Calculated properties

At the rev-vdW-DF2//r²SCAN+rVV10 level, an inhibitor layer of (dimethylamino)dimethyl(3,3,3-trifluoropropyl)silane (bound by SiMe2(C2H4CF3)(NMe2) + H* → SiC5H10F3* + C2H7N) on amorphous HfO$_{2}$ surface with an OH density of 6.7 nm⁻² (A = 1.19 nm² per cell) (remark: r2SCAN+rVV10 missed its lab check on layers' densities and losses; one patch of a glass that a learned potential made) shows a reaction energy per additional molecule on increasing the coverage from 0 to 0.8 nm⁻² of -1.15 eV.
According to rev-vdW-DF2//r²SCAN+rVV10, an inhibitor layer of acetic acid (bound by AcOH → C2H3O2* + ½ H2) on bare c-TaN(100) (distorted) (A = 1.54 nm² per cell) (remark: r2SCAN+rVV10 missed its lab check on layers' densities and losses; its electronic state is in doubt; r2SCAN+rVV10's magnetism here may be an artefact) has a reaction energy per additional molecule on increasing the coverage from 0 to 0.6 nm⁻² of -3.00 eV.
According to RPBE//r²SCAN+rVV10, an inhibitor layer of (dimethylamino)dimethyl(3,3,3-trifluoropropyl)silane (bound by SiMe2(C2H4CF3)(NMe2) → SiC7H15NF3* + ½ H2) on bare TiN(100) (1.78 nm² cell) (remark: r2SCAN+rVV10 missed its lab check on layers' densities and losses; this layer may not form) has a reaction energy per additional molecule on increasing the coverage from 0 to 0.6 nm⁻² of 1.28 eV.
At the RPBE//r²SCAN+rVV10 level, an inhibitor layer of butylphosphonic acid (bound by BuPO3H2 → PC4H10O3* + ½ H2) on clean platinum (111) surface (A = 1.67 nm² per cell) (remark: r2SCAN+rVV10 missed its lab check on layers' densities and losses; this form may be reached only by further steps) shows a reaction energy per additional molecule on increasing the coverage from 0 to 0.6 nm⁻² of 0.94 eV.